With RPBE//rev-vdW-DF2, we obtain for the reaction AlH2(hfac)* → AlH(hfac)* + H* on Ru(0001) (hfac: hexafluoroacetylacetonate) (remark: this method puts whole depositions too far uphill) a surface reaction energy ΔE, each adsorbate in its own cell of -0.21 eV.
With optB88-vdW//r²SCAN+rVV10, we obtain for the reaction BuSH → C4H9S* + H* (by C-H scission; BuSH = butanethiol) on bare Mo(110) (1.12 nm² cell) (remark: not checked against measurements) a reaction energy to the adsorbed products, relative to the separated reactants of -2.04 eV.